Calculations on Rb3Ti3O(PO4)3(P2O7) (space group Pca21) with r²SCAN+D4 yield an atomic volume of 13.8 Å^3/atom.